Formula, Symmetry, Case, Method, Remark, Result
"hydroxylated monoclinic HfO2(001), with 7.6 bridging OH per nm²", -, "reaction O-H* + AlMe3 → O-AlMe2* + CH4 (first ligand exchange), 1.06 nm² cell", HSE06-D3(BJ)//r2SCAN+rVV10, -, "theoretical initial band gap Eg of the thin slab with its surface states 5.93 eV; position of the slab's highest filled level on the vacuum scale prior to the reaction step -7.85 eV; slab LUMO energy relative to vacuum before the reaction step -1.92 eV; theoretical HOMO–LUMO gap of the thin slab after reaction (including surface states, any gaseous by-product removed) 4.15 eV; post-reaction HOMO level of the slab relative to E_vac (any gaseous by-product removed) -6.73 eV; energy of the slab's lowest unoccupied state relative to the vacuum level after reaction and removal of any gas-phase product -2.57 eV"
"dried amorphous SiO2, with strained, exposed Si and 1.4 free OH per nm²", -, "reaction [C6H6N]* + Ru(tmm)(CO)3 → [C6H6N]Ru(tmm)(CO)2* + CO (Ru(tmm)(CO)3 = tricarbonyl(trimethylenemethane)ruthenium) at a full inhibitor layer of aniline (bound by aniline → C6H6N* + H*; 1.4 per nm²), 1.45 nm² cell", rev-vdW-DF2//r2SCAN+rVV10, not checked against measurements; an unconfirmed saddle; one patch of a glass that a learned potential made; the slab has a lower form, ETS − E(separated reactants) 1.27 eV; activation barrier from the adsorbed state 1.88 eV
Ag, No. 225, "1/6[11-2](111) slip, ε∥ = +2% (biaxial, in-plane, tension positive)", RPBE on r2SCAN geometries, not checked against measurements, "γus (normal relaxation only) 93.9 mJ/m²; generalised stacking fault energy at complete slip, with relaxation restricted to the normal direction 13.0 mJ/m²"
oxygen vacancy near the a-HfO2/a-In2O3 interface, -, "0.0 Å into the amorphous HfO2 from interface 1, total charge +2, reaction: H in the O vacancy + H on a nearby anion → the vacancy + H2", HISS, one path at one site in one model; not checked against measurements, reverse reaction barrier 0.17 eV
first-order saddle point on the gas-phase potential energy surface for C6H5NH2 + cyclo[NHSiH2NHSiH2] → C6H5NHSiH2NHSiH2NH2, -, singlet path; second reactant: a molecular model of a silazane ring of two Si; surface modeled: silicon nitride, ωB97X-D3(BJ), -, unsigned imaginary frequency νi 1038 cm-1; Hirshfeld partial charge summed over the first reactant's atoms 0.23 e
Si-terminated C54-TiSi2(111) surface with one Si atom at 4.4 Å depth replaced by Al, -, "shortest axis a, longest axis c", r2SCAN+rVV10 on rescaled rev-vdW-DF2 geometries, the same calculation in rev-vdW-DF2 missed its lab check on pure metals; the clean surface is partly reconstructed, substitution energy of Al for Si relative to bulk Al and bulk Si 0.27 eV
"MoO2Cl2 adsorbed on Si(111), with one H on each top Si atom", -, "coverage 0.87 per nm², intact", CCSD(T)-corrected RPA+rSE//r2SCAN+rVV10, "not checked against measurements; at best metastable, as a reacted form is lower in r2SCAN+rVV10", adsorption energy (negative if bound) -0.34 eV
amorphous indium gallium oxide with an atomic In:Ga ratio of 3:1, -, "In atom (neighbours O at 2.05, 2.15, 2.19, 2.19, 2.35 and 2.64 Å; nearest metal Ga at 3.04 Å; 3.16 Å from the defect) at interstitial H (charge +1; as a hydroxyl; nearest metals In at 2.5 Å, In at 2.7 Å, In at 2.7 Å, Ga at 2.8 Å and Ga at 2.9 Å)", HSE06 on r2SCAN geometries, "such values missed their lab check, which had only other elements; a learned potential made the glass; includes a lasting rearrangement of the glass", C_Q (e²qQ/h) of ¹¹⁵In 348 MHz; asymmetry parameter η of the electric field gradient tensor 0.71
Be-doped rock-salt MgO (1 Be replacing Mg in 16 formula units), -, "(001) film at -2% biaxial strain, space group Cm, pseudocubic axes a ≤ b, single domain at 0 K and fixed strain", LDA, "not checked against measurements; r2SCAN+rVV10 misses the rise in permittivity seen in real (Be,Mg)O films", "large-signal out-of-plane permittivity over ±1 MV/cm 12.0; out-of-plane induced polarization at 1 MV/cm (stiffer sense) 0.97 μC/cm²; capacitive energy density at 1 MV/cm (E ⊥ film plane, stiffer bias direction) 0.49 J/cm³"
gas-phase DI channel e⁻ + TaO(NH2) → 2e⁻ + Ta(NH2)⁺ + O, -, -, ωB97M-V//ωB97X-D3(BJ), not checked against measurements; spin-contaminated; a ground state's spin is unsure, thermodynamic threshold energy at 0 K 14.86 eV
conversion of aqueous [Hg(NH3)(H2O)5]²⁺ to [Hg(NH3)(OH)(H2O)2]⁺ and H⁺ accompanied by loss of 2 H2O molecules, -, -, LC-ωPBE-D3(BJ)/SMD//B3LYP-D4 with no outer waters and a literature proton hydration energy, the same calculation in ωB97M-V/SMD missed its lab check; the method's mean absolute error on like measurements is 4.1 log units, pKa value at 25 °C -3.6
one Mo atom on free-standing monolayer h-BN with a single B vacancy whose 3 rim atoms are replaced by O, -, "where it lands, in a periodic sheet of 71 atoms", r2SCAN+rVV10, -, "top filled electronic level, measured from the vacuum level on the side where the atom sits -3.90 eV; bottom empty electronic level, measured from the vacuum level on the side where the atom sits -1.47 eV"